Calculated properties

aluminum nitride (AlN), Cd substitutional on Al, q = -1 by DFT-HSE06 (remark: from a small supercell, whose images affect the defect strongly) -> nearest-neighbor Cd–N distance (3 N atoms) 2.15 Å, longitudinal force constant ΦL(Cd–N) for the 3 N atoms nearest to Cd 8.6 eV/Å², Cd–N distance (4th nearest N atom) 2.18 Å, Cd–N stretching force constant for the 4th nearest N atom 7.0 eV/Å²